Calculated properties

Task: estimate the HSE06 result for cubic SrCu7F12 [Im-3, #204].
Answer: theoretical Eg^dir 0.22 eV

Task: estimate the HSE06 result for orthorhombic CsNp2S5 [Immm, #71].
Answer: theoretical Eg^dir 0.27 eV

Q: What does HSE06 give for orthorhombic Co2RhS4 [Imma, #74]?
A: The theoretical Eg^dir is 1.51 eV.

Q: What does HSE06 give for rhombohedral KPmSe2 [R-3m, #166] (remark: 4f levels left out)?
A: The theoretical Eg^dir is 3.32 eV.

Q: What does HSE06 give for monoclinic Ba2TiOF6 [Cc, #9]?
A: The theoretical Eg^dir is 5.86 eV and the theoretical Eg (with SOC) is 5.85 eV.

Q: What does HSE06 give for orthorhombic LiWSb2O8 [Cmmm, #65]?
A: The theoretical Eg^dir is 0.55 eV.

Q: What does HSE06 give for rhombohedral NaScPo2 [R-3m, #166]?
A: The theoretical Eg^dir is 1.82 eV, the theoretical Eg (with SOC) is 0.24 eV and the theoretical minimum direct band gap with spin-orbit coupling is 0.87 eV.

Q: What does HSE06 give for RaSrPb2O6 [Pmc21]?
A: The theoretical Eg^dir is 0.88 eV, the theoretical Eg (with SOC) is 0.86 eV and the theoretical minimum direct band gap with spin-orbit coupling is 0.86 eV.